DFT results

At the DFT-PBEsol level, RbCaInP₂ (P4̄m2, tetragonal) (+1.2% biaxial strain in the (001) plane) shows an E_strain of 1.838 meV atom⁻¹ and an avg. in-plane stress (+ = tension) of 0.757 GPa. At the DFT-PBEsol level, ZrGeSi₂O₈ (I4̄, tetragonal) (+1.5% biaxial strain in the (001) plane, other dimensions held) shows an E_strain of 7.247 meV atom⁻¹ and an avg. in-plane stress (+ = tension) of 8.558 GPa. According to DFT-PBE, CeNi4Cd (F-43m) (+1.5% uniaxial strain along [001], other dimensions held) has an E_strain of 1.704 meV atom⁻¹ and a uniaxial stress (tension positive) of 2.602 GPa. According to DFT-PBEsol, ScCu₃In₂O₆ (C2/m, monoclinic) (+1.5% uniaxial strain along [010], other dimensions held) has an E_strain of 1.557 meV atom⁻¹ and a uniaxial stress (tension positive) of 2.748 GPa. According to PET-OMAD-S (machine-learned potential), rock-salt CsCl (Fm-3m) (-1% uniaxial strain along [110]) has an E_strain of 0.184 meV atom⁻¹ and a uniaxial stress (tension positive) of -0.135 GPa. According to GFN1-xTB (tight binding), ordered In₀.₅Ga₀.₅P (Pmn2₁, orthorhombic) (-1% uniaxial strain along [100]) has an E_strain of 0.649 meV atom⁻¹ and a uniaxial stress (tension positive) of -0.865 GPa. According to MACE-MPA-0 (machine-learned potential), Ba2CuTlO5 (P4/mmm) (+2% biaxial strain in the (001) plane) has an E_strain of 5.771 meV atom⁻¹ and an avg. in-plane stress (+ = tension) of 2.764 GPa. At the PET-OMAD-S (machine-learned potential) level, ordered Mg₀.₅Zn₀.₅O (P3m1, trigonal) (+3% biaxial strain in the (0001) plane, other dimensions held) shows an E_strain of 19.19 meV atom⁻¹ and an avg. in-plane stress (+ = tension) of 8.087 GPa.